Calculations on Sc2AlSi2 in C2/m with DFT (r2SCAN) yield a shortest Si–Si bond length of 2.39 Å, a NN Al–Si separation of 2.47 Å and a NN Sc–Si separation of 2.77 Å.

Calculations on C5H11NO2 in P21/c with r2SCAN+rVV10 yield a NN H–N separation of 1.01 Å, a NN C–H separation of 1.09 Å and a NN C–O separation of 1.23 Å.

With DFT (r2SCAN), we obtain for NiAl2S4 in Imma a NN Ni–S separation of 2.28 Å and a NN Al–S separation of 2.39 Å.

With DFT (r2SCAN), we obtain for TiTa3C2As2 in P3m1 a NN Ti–C separation of 2.19 Å, a NN Ta–C separation of 2.22 Å, a NN Ti–As separation of 2.62 Å and a NN Ta–As separation of 2.64 Å.

Calculations on NiSeO2 in C2 with r2SCAN+U+rVV10 yield a NN Se–O separation of 1.72 Å and a NN Ni–O separation of 1.92 Å.

Calculations on Rb3LiTi7O16 in P1 with DFT (r2SCAN) yield a NN Ti–O separation of 1.71 Å, a NN Li–O separation of 2.04 Å and a NN Rb–O separation of 2.76 Å.

Calculations on C20H39N5O7 in P1 with r2SCAN+rVV10 yield a NN H–O separation of 0.98 Å, a NN H–N separation of 1.04 Å, a NN C–H separation of 1.08 Å, a NN C–O separation of 1.23 Å and a NN C–N separation of 1.35 Å.

With r2SCAN+U, we obtain for Y4MgMn3O12 in P-1 a NN Mn–O separation of 1.90 Å, a NN Mg–O separation of 2.03 Å and a NN Y–O separation of 2.23 Å.

Calculations on MnPd4Cu3 in P4/mmm with DFT (r2SCAN) yield a NN Pd–Cu separation of 2.59 Å and a NN Mn–Pd separation of 2.62 Å.

With DFT (r2SCAN), we obtain for WFePt6 in C2/m a NN W–Pt separation of 2.73 Å, a shortest Pt–Pt bond length of 2.74 Å and a NN Fe–Pt separation of 2.76 Å.

With DFT (r2SCAN), we obtain for Nb4InC2O in P-6m2 a NN Nb–C separation of 2.16 Å, a NN Nb–O separation of 2.39 Å and a NN Nb–In separation of 3.05 Å.

Calculations on CaLa2IrO6 in P21/c with DFT (r2SCAN) yield a NN Ir–O separation of 2.00 Å, a NN Ca–O separation of 2.24 Å and a NN La–O separation of 2.40 Å.

Calculations on Mg2TaPt9 in P4/mmm with DFT (r2SCAN) yield a NN Mg–Pt separation of 2.75 Å, a shortest Pt–Pt bond length of 2.76 Å and a NN Ta–Pt separation of 2.76 Å.

With DFT (r2SCAN), we obtain for Y5Al2 in Ibam a NN Y–Al separation of 3.11 Å.

With DFT (r2SCAN), we obtain for PbHgCdF6 in P-31c a NN Cd–F separation of 2.23 Å, a NN Hg–F separation of 2.31 Å and a NN Pb–F separation of 2.46 Å.

With r2SCAN+rVV10, we obtain for NaCa2YBr8 in P2/m a NN Y–Br separation of 2.78 Å, a NN Ca–Br separation of 2.82 Å and a NN Na–Br separation of 2.87 Å.

With DFT (r2SCAN), we obtain for Ba2PdPt3Sn4 in P-4m2 a NN Pd–Sn separation of 2.70 Å, a NN Pt–Sn separation of 2.70 Å and a NN Ba–Pd separation of 3.55 Å.

With DFT (r2SCAN), we obtain for Sr2CaPuO6 in P21/c a NN Pu–O separation of 2.05 Å, a NN Ca–O separation of 2.32 Å and a NN Sr–O separation of 2.49 Å.

With r2SCAN+rVV10, we obtain for Ba4InN in Cmcm a NN Ba–N separation of 2.54 Å and a NN Ba–In separation of 3.78 Å.

Calculations on Rb2Na2HgAs2 in R-3m with r2SCAN+rVV10 yield a NN Hg–As separation of 2.47 Å, a NN Na–As separation of 3.20 Å and a NN Rb–As separation of 3.37 Å.

Calculations on Pu5S6 in C2/m with DFT (r2SCAN) yield a NN Pu–S separation of 2.77 Å.

Calculations on CoAuS2 in P2/c with DFT (r2SCAN) yield a NN Co–S separation of 2.22 Å and a NN Au–S separation of 2.35 Å.

Calculations on AuScSnTe3 in P21/m with r2SCAN+rVV10 yield a NN Au–Te separation of 2.70 Å, a NN Sc–Te separation of 2.90 Å and a NN Sn–Te separation of 3.09 Å.

With DFT (r2SCAN), we obtain for FeCo5 in Cmmm a shortest Co–Co bond length of 2.44 Å and a NN Fe–Co separation of 2.48 Å.

With r2SCAN+rVV10, we obtain for K2LiTl3I6 in C2/m a NN Li–I separation of 3.07 Å, a NN K–I separation of 3.44 Å and a NN Tl–I separation of 3.44 Å.

With r2SCAN+rVV10, we obtain for CdF2·H2O in Cmc21 a NN O–H separation of 0.99 Å, a NN H–F separation of 1.65 Å and a NN Cd–O separation of 2.28 Å.

Calculations on Ti3Rh3Ge2Si in P-62m with DFT (r2SCAN) yield a NN Rh–Si separation of 2.44 Å, a NN Rh–Ge separation of 2.47 Å and a NN Ti–Ge separation of 2.68 Å.

Calculations on Na8CmSi6O18 in R-3m with DFT (r2SCAN) yield a NN Si–O separation of 1.58 Å, a minimum Cm–O interatomic distance of 2.22 Å and a NN Na–O separation of 2.28 Å.

With DFT (r2SCAN), we obtain for Y2Ni3Si2 in C2/m a NN Ni–Si separation of 2.30 Å and a NN Y–Si separation of 2.90 Å.

Calculations on BaPdIn in C2/m with DFT (r2SCAN) yield a NN Pd–In separation of 2.71 Å and a NN Ba–Pd separation of 3.07 Å.

With r2SCAN+U, we obtain for Ba2NpCmO6 in C2/m a NN Np–O separation of 2.15 Å, a minimum Cm–O interatomic distance of 2.32 Å and a NN Ba–O separation of 2.69 Å.

Calculations on FrW2O6 in I41/amd with r2SCAN+U yield a NN W–O separation of 1.93 Å and a NN Fr–O separation of 3.26 Å.